First-principles data

- Ta3VW4 (P4/mmm), (110) surface, 11.2 Å film: r2SCAN (remark: doubtful) electronic density of states near the Fermi level (within about 0.2 eV) 0.838 states/eV per atom
- Br2 Cl4 K2 Mn1 (I4/mmm, #139): vdW-DF-C09 effective mass of electrons 0.77 m₀
- Al1 Co1 Rh1 Zn1(110) surface (F-43m, #216), 4.1 Å film: PBEsol+SOC work function Φ 4.63 eV
- ordered Co2HfSi0.5Ge1.5 (Amm2, #38): optB88-vdW electronic density of states near the Fermi level (within about 0.4 eV) 0.653 states/eV per atom
- Ba1 Cr1 O4 (I4_1/amd, #141), substitutional Sr on the Ba site (Sr_{Ba}), 1 in 6: r2SCAN a 7.837 Å, lattice parameter c 6.807 Å, average distance from the dopant site to its 8 nearest neighbors 2.658 Å, change in cell volume per atom -1.926 %
- Sc8P3S4O (R-3m), Se substituting for P, 1 in 6: rev-vdW-DF2 electronic density of states near the Fermi level (within about 0.4 eV) 0.434 states/eV per atom
- Bi1 C1 La2 Mg1 (P4/mmm, #123), substitutional Cd on the Mg site (Cd_{Mg}), 1 in 6: PET-MAD-S 1.6 (machine-learned potential) energy of substitution 0.70 eV
- Ba2 Ca1 F6 (Immm, #71), substitutional Cs on the Ba site (Cs_{Ba}), 1 in 8: r2SCAN+D3(BJ)-ATM energy of substitution 7.35 eV
- YbBr2 (Pbcn), (010) surface, 8.1 Å film: TM (remark: doubtful: it includes the strain energy of another functional's geometry) surface energy 0.41 J/m2
- Sn1 Ta1 Te6 Ti1 (P1, #1): HSE06 computed E_gap 0.00 eV
- Ag1 Pt2 Sc4 Zn1(11-20) surface (R-3m, #166), 9.3 Å film: PBEsol work function Φ 3.71 eV
- pyrochlore Gd2Ir2O7, neutral O self-interstitial (O_{i}), 44-atom cell, from the pure elements: PBEsol E_form 1.62 eV